We ran HSE06 on a (101̄)-oriented surface of C₁₆H₂₆Cu₂N₄O₁₂ (P1̄, no. 2) (top layer H (out of CH₃O₂), then H (out of H₂O), CH (out of CH₂O), H, C, H, 2 H, H, O, HO (out of CH₂O), C, HO (out of H₂O), C₃N, CH₂O₂ (out of CH₃O₂) and O, from the bulk band edges) and found that its CBM depth below vacuum is 2.78 eV.

When the (21-31) surface of Y6ZrO12 (R-3) (ending in O (out of 3 O) over 3 O and O, from the bulk band edges) is calculated with r2SCAN, the CBM depth below vacuum is 5.84 eV.

We ran r2SCAN+rVV10 on a (001)-oriented surface of Hg₂Mg₃Se₅ (I4̄m2, no. 119) (top layer half a plane of Hg, then Se and Hg, from the bulk band edges) and found that its CBM depth below vacuum is 4.62 eV.

When the (101) surface of NdMnPO (P4/nmm) (ending in P over MnO, from the bulk band edges) is calculated with HSE06 (remark: 4f levels left out), the CBM depth below vacuum is 3.46 eV.

When a (001)-oriented surface of InOF (Fddd, no. 70) (top layer half a plane of F, then O, from the bulk band edges) is calculated with r2SCAN, the CBM depth below vacuum is 6.42 eV.

We ran r2SCAN on a (010)-oriented surface of BaSe₂O₅ (P2₁/c, no. 14) (top layer O, then Ba, from the bulk band edges) and found that its CBM depth below vacuum is 2.37 eV.

When a (001)-oriented surface of SnAg₂BaSe₄ (I222, no. 23) (top layer AgSe₂, then BaSn, from the bulk band edges) is calculated with r2SCAN+rVV10, the CBM depth below vacuum is 4.20 eV.

We ran r2SCAN on a (110)-oriented surface of Sn₂Mg₆Ge (Immm, no. 71) (top layer 3 Mg, then Sn₂Ge, from the bulk band edges) and found that its CBM depth below vacuum is 2.90 eV.

We ran r2SCAN on a (011̄1)-oriented surface of Nb₂ZnSr₃O₉ (P3̄m1, no. 164) (top layer ZnNb₂O₆, then Sr₃O₃, from the bulk band edges) and found that its CBM depth below vacuum is 2.95 eV.

When a (011̄)-oriented surface of BOS (P1, no. 1) (top layer O, then O and 2 B, from the bulk band edges) is calculated with r2SCAN+rVV10, the CBM depth below vacuum is 4.53 eV.

When a (001)-oriented surface of C₁₂H₈Cl₂CoN₄S₂ (P1̄, no. 2) (top layer Cl, then Cl, H and C, from the bulk band edges) is calculated with r2SCAN+rVV10, the CBM depth below vacuum is 3.44 eV.

When a (001)-oriented surface of Mg₂Si₅N₈ (Cc, no. 9) (top layer Si, then Mg, from the bulk band edges) is calculated with r2SCAN, the CBM depth below vacuum is 1.91 eV.

When the (100) surface of C14H28CoN2O12 (P-1) (ending in H over C, from the bulk band edges) is calculated with r2SCAN+U+rVV10, the CBM depth below vacuum is 3.18 eV.

We ran HSE06 on a (211)-oriented surface of BaS (Pm3̄m, no. 221) (top layer half a plane of BaS, then BaS, from the bulk band edges) and found that its CBM depth below vacuum is 2.01 eV. When BaS (cubic, Fm-3m) is measured, the electron affinity is 0.84 eV (800 K).

When a (0001)-oriented surface of 2H-MoSe₂ (P6₃/mmc, no. 194) (top layer Se, then Mo, from the bulk band edges) is calculated with HSE06, the CBM depth below vacuum is 3.98 eV.

We ran r2SCAN on a (011)-oriented surface of BaF₄ (P2₁/m, no. 11) (top layer half a plane of F, then half a plane of F and F, from the bulk band edges) and found that its CBM depth below vacuum is 6.84 eV.

We ran r2SCAN+rVV10 on a (001)-oriented surface of Ba₇B₄S₁₃ (C2/c, no. 15) (top layer half a plane of S, then S, from the bulk band edges) and found that its CBM depth below vacuum is 2.77 eV.

We ran HSE06 on a (101)-oriented surface of AlInAg₂Se₄ (I4̄, no. 82) (top layer Ag, then Se and Ag, from the bulk band edges) and found that its CBM depth below vacuum is 4.46 eV.

When a (001)-oriented surface of SnCdAsP (I2₁2₁2₁, no. 24) (top layer half a plane of As, then Sn, from the bulk band edges) is calculated with HSE06, the CBM depth below vacuum is 4.58 eV.

When a (011)-oriented surface of WNiO₄ (P2/c, no. 13) (top layer O, then Ni, from the bulk band edges) is calculated with HSE06, the CBM depth below vacuum is 3.31 eV.

We ran HSE06 on a (001)-oriented surface of CoSF (P2/m, no. 10) (top layer F, then Co, from the bulk band edges) and found that its CBM depth below vacuum is 4.72 eV.

We ran HSE06 on a (001)-oriented surface of MoGdO₄Cl (C2/m, no. 12) (top layer Cl, then Gd, 2 O, O and Mo, from the bulk band edges) and found that its CBM depth below vacuum is 5.42 eV.

We ran r2SCAN+U on the (100) surface of AlCrSbO6 (P42nm) (ending in 3 O over AlCrSb, from the bulk band edges) and found that its CBM depth below vacuum is 7.28 eV.

When a (101̄)-oriented surface of VP₂O₇ (P2₁, no. 4) (top layer O (out of 3 O), then O, P₂O, 2 O (out of 3 O) and O, from the bulk band edges) is calculated with r2SCAN+U, the CBM depth below vacuum is 8.63 eV.